{"compound": "InY4Ga3", "space_group": "P4/mmm", "method": "MS2", "remark": "doubtful: it includes the strain energy of another functional's geometry", "ΔHf [eV/atom]": -0.6}
{"compound": "ZrTaNb2N4", "space_group": "Pmm2", "method": "vdW-DF3-opt1", "remark": "doubtful: it includes the strain energy of another functional's geometry", "ΔHf [eV/atom]": -1.5}
{"compound": "MgCd2ZnSe4", "space_group": "P-42m", "method": "r2SCAN", "ΔHf [eV/atom]": -0.9}
{"compound": "PbHg2ZnTe4", "space_group": "P-4m2", "method": "PBEsol+D3(BJ)", "ΔHf [eV/atom]": 0.0}
{"compound": "AuAg2In", "space_group": "P4/mmm", "method": "MS0", "ΔHf [eV/atom]": -0.1}
{"compound": "In2SbAlAs4", "space_group": "R3m", "method": "HSE06", "ΔHf [eV/atom]": -0.2}
{"compound": "Li3H3ICl2Br3", "space_group": "Cm", "method": "PBEsol+SOC", "remark": "doubtful: it includes the strain energy of another functional's geometry", "ΔHf [eV/atom]": -1.0}
{"compound": "Cu2SiSeTe2", "space_group": "Cmc21", "method": "BEEF-vdW", "remark": "doubtful: it includes the strain energy of another functional's geometry", "ΔHf [eV/atom]": -0.1}